Compound & Space group & Theory & Remark & CBM effective mass [mₑ] \\
\hline
Ba3BeN2O & P4/mmm & BLYP & - & 0.56 \\
Al5Sb3Te3 & Pmm2 & AM05 & - & 0.20 \\
Pb2CdSnS4 & R3m & OFR2 & doubtful & 0.19 \\
Ba2ZnO2Cl2 & C2/m & r2SCAN+D3(BJ)-ATM & - & 0.47 \\
AgCN & P6mm & optB86b-vdW & doubtful: it relaxed to a cell whose proportions differ from the given one's by over 8% & 0.36 \\
Cs2GeF6 & Fm-3m & r²SCAN & - & 0.62 \\
Pt4I3Br5 & P1 & MGGAC & - & 1.19 \\
Cs2TeN2 & R-3m & WC & - & 1.08 \\